Calculated properties

formula & case & method & remark & ΔE‡ relative to the separated reactants [eV] & activation energy from the adsorbed state [eV] & reaction energy from the separated reactants to the adsorbed products [eV] & reaction energy from the separated reactants to the separated products [eV] \\
\hline
amorphous SiO2 with 4.1 OH per nm² & reaction [CHO2]* + HfCp(NMe2)3 → NMe2* + [CHO2]Hf(C5H5)(NMe2)2 (HfCp(NMe2)3 = (cyclopentadienyl)tris(dimethylamido)hafnium) at a full inhibitor layer of HCOOH (bound by HCOOH + OH* → CHO2* + H2O; 4.1 per nm²), 1.45 nm² cell & ωB97M-V//r2SCAN+rVV10 & not checked against measurements; one patch of a glass that a learned potential made; the slab has a lower form & 0.53 & 1.25 & -0.47 & -0.69 \\